First-principles data

When monoclinic ordered Hf0.5Zr0.5S2 [#10] (-1.6% biaxial strain in the (001) plane) is calculated with r2SCANh, the calculated lowest direct band-gap energy E_dir is 1.804 eV.